DFT results

When 1T-silicon ditelluride in P-3m1, No. 164 is calculated with r²SCAN+D4, the maximum plasma frequency over all directions is 3.98 eV, the resistivity scaling figure of merit ρ_0 × λ is 23.7 10⁻¹⁶ Ω m², the product of bulk resistivity and mean free path along the most favourable axis is 17.1 10⁻¹⁶ Ω m² and the ρ × λ (worst-case axis) is 103.2 10⁻¹⁶ Ω m².

When Ba3HgTl in Cmcm is calculated with r²SCAN+rVV10, the maximum plasma frequency over all directions is 3.02 eV.

We ran r²SCAN+rVV10 on Ba3Na2 in I4/mmm, No. 139 and found that its maximum plasma frequency over all directions is 2.31 eV.

We ran r²SCAN+D4 on platinum ditelluride in P-3m1, No. 164 and found that its maximum plasma frequency over all directions is 4.03 eV, its resistivity scaling figure of merit ρ_0 × λ is 20.6 10⁻¹⁶ Ω m², its product of bulk resistivity and mean free path along the most favourable axis is 20.1 10⁻¹⁶ Ω m² and its ρ × λ (worst-case axis) is 20.8 10⁻¹⁶ Ω m².